First-principles data

Within HSE, hafnium-site cadmium ($\mathrm{Cd_{Hf}}$) in baddeleyite-type HfO$_{2}$ (net magnetization 2 μB (q = +2), 1 μB (q = +1)) (remark: the same atoms are lower as another defect; from an extrapolated curve; such values missed their lab check) is found to have a lattice relaxation energy in charge state +2, starting from the relaxed structure of charge state +1 of 0.98 eV and a Huang–Rhys S of the final charge state +2 after a vertical transition at the geometry of charge state +1 of 31.